RaSr2Sb2 [P-3m1] was studied in r2SCAN+rVV10, where its m_h* (ab plane) equals 2.3 m₀ and its hole effective mass along c equals 0.82 m₀.
Within r2SCAN meta-GGA, SrWON2 [Pmc21] is found to have a m*_h,a of 1.0 m₀, a hole effective mass along c of 1.5 m₀ and a m_h* along b of 1.5 m₀.
the strontium cobalt iridium oxide Sr3CoIrO6 [#15] was studied in r2SCAN+U, where its m* of holes at 16° from the normal to (100) equals 2.8 m₀, its m_h* along b equals 5.5 m₀ and its m_h* (16° from c) equals 6.7 m₀.
Ca5Al2Si3O14 [C2/c] was studied in r2SCAN meta-GGA, where its m*_h,a equals 1.6 m₀ and its m_h* along b equals 2.7 m₀.
Within r2SCAN meta-GGA, the potassium magnesium ruthenium hydride K2MgRuH6 [#164] is found to have a m_h* (ab plane) of 27 m₀ and a hole effective mass along c of 48 m₀.
Within r2SCAN+U, the sodium zinc manganese oxide Na4ZnMnO6 [#5] is found to have a m_h* (3° from c*) of 1.4 m₀, a m_h* along b of 5.4 m₀ and a hole effective mass at 3° from the a axis of 6.6 m₀.
GaTeSe2 [#1] was studied in r2SCAN+rVV10, where its m*_h,a equals 0.50 m₀, its hole effective mass at 4° from the b axis equals 2.3 m₀ and its m_h* (4° from c*) equals 7.1 m₀.
Within r2SCAN+U, the lanthanum manganese iron oxide La2MnFeO6 [#12] is found to have a m* of holes at 3° from the normal to (100) of 0.49 m₀, a m_h* (3° from c) of 2.1 m₀ and a m_h* along b of 2.9 m₀.
Within r2SCAN+rVV10, C4H16B10 [#15] is found to have a m* of holes at 4° from the normal to (100) of 9.8 m₀, a m_h* along b of 10 m₀ and a m_h* (4° from c) of 25 m₀.
Li2C2O4 [P21/c] was studied in r2SCAN meta-GGA, where its m_h* along b equals 1.7 m₀, its hole effective mass at 3° from the a axis equals 8.3 m₀ and its m_h* (3° from c*) equals 34 m₀.
Within r2SCAN+rVV10, the potassium lead chloride KPbCl3 [#63] is found to have a hole effective mass along c of 0.65 m₀, a m_h* along b of 1.3 m₀ and a m*_h,a of 1.4 m₀.
Within r2SCAN+U, PbBiFeTiO6 [#44] is found to have a m_h* along b of 0.42 m₀, a m*_h,a of 0.81 m₀ and a hole effective mass along c of 11 m₀.
Within r2SCAN+rVV10, C24H27N3O8SZn [#1] is found to have a hole effective mass at 27° from [1−10] of 8.8 m₀, a m_h* (18° from c*) of 18 m₀ and a hole effective mass at 18° from [110] of 23 m₀.
KBi(SO4)2 [R32] was studied in r2SCAN meta-GGA, where its m_h* (ab plane) equals 6.8 m₀ and its hole effective mass along c equals 5.0 m₀.
the cesium magnesium vanadium oxide CsMgVO4 [#11] was studied in r2SCAN meta-GGA, where its m_h* along b equals 1.3 m₀ and its hole effective mass perpendicular to the ab plane equals 16 m₀.
Within r2SCAN meta-GGA, pseudowollastonite (CaSiO3) [#15] is found to have a m_h* (2° from c) of 3.7 m₀, a m_h* along b of 6.8 m₀ and a m* of holes at 2° from the normal to (100) of 7.6 m₀.
the magnesium niobium vanadium oxide Mg2NbVO6 [#146] was studied in r2SCAN+U, where its m_h* (ab plane) equals 6.5 m₀ and its hole effective mass along c equals 4.7 m₀.
Within r2SCAN+U+rVV10, CuFeIBr3 [#1] is found to have a hole effective mass at 4° from [1−10] of 1.8 m₀, a m_h* (7° from c*) of 5.3 m₀ and a hole effective mass at 6° from [110] of 20 m₀.
ordered Ba0.75Sr0.25C2O4 [#1] was studied in r2SCAN meta-GGA, where its hole effective mass at 8° from the a axis equals 4.2 m₀, its m_h* (10° from c) equals 10 m₀ and its effective mass of holes at 5° to the ac-plane normal equals 22 m₀.
Tl2Ac2PaS6 [C2/m] was studied in r2SCAN+rVV10, where its m_h* along b equals 32 m₀ and its hole effective mass at 6° from the a axis equals 32 m₀.
Within r2SCAN+rVV10, the platinum selenide PtSe2 [#166] is found to have a m_h* (ab plane) of 1.4 m₀ and a hole effective mass along c of 0.60 m₀.
Within r2SCAN meta-GGA, La2(CN2)3 [R-3c] is found to have a m_h* (ab plane) of 8.2 m₀ and a hole effective mass along c of 1.5 m₀.
the lead nickel fluoride PbNi2F9 [#5] was studied in r2SCAN+U, where its m_h* along b equals 5.5 m₀.
the strontium copper chromium sulfide SrCuCrS3 [#11] was studied in r2SCAN meta-GGA, where its m_h* along b equals 0.42 m₀ and its m* of holes at 6° from the normal to (100) equals 6.6 m₀.
Within r2SCAN meta-GGA, perovskite GdRhO3 is found to have a m_h* along b of 1.5 m₀, a m*_h,a of 3.1 m₀ and a hole effective mass along c of 4.0 m₀.
Within r2SCAN meta-GGA, the lanthanum copper aluminum selenide La2CuAlSe5 [#36] is found to have a m_h* along b of 0.30 m₀, a m*_h,a of 1.4 m₀ and a hole effective mass along c of 1.6 m₀.
the lithium silver mercury iodide LiAgHgI4 [#82] was studied in r2SCAN+rVV10, where its m_h* (ab plane) equals 1.1 m₀ and its hole effective mass along c equals 1.2 m₀.
Within r2SCAN+rVV10, ordered W0.75Mo0.25Se0.5S1.5 [#156] is found to have a m_h* (ab plane) of 0.63 m₀ and a hole effective mass along c of 2.7 m₀.
Within r2SCAN+rVV10, C5H5AgN2O4 [C2/c] is found to have a m_h* along b of 17 m₀.
Within r2SCAN meta-GGA, LaTiTaO6 [Pna21] is found to have a hole effective mass along c of 2.5 m₀, a m*_h,a of 3.6 m₀ and a m_h* along b of 9.5 m₀.
the ytterbium bromide YbBr3 [#12] was studied in r2SCAN+rVV10, where its hole effective mass at 10° from the a axis equals 1.5 m₀, its m_h* along b equals 1.9 m₀ and its m_h* (10° from c*) equals 4.8 m₀.
Within r2SCAN meta-GGA, Rb2TeF7 [C2/c] is found to have a m_h* along b of 7.1 m₀, a m* of holes at 18° from the normal to (100) of 23 m₀ and a m_h* (18° from c) of 32 m₀.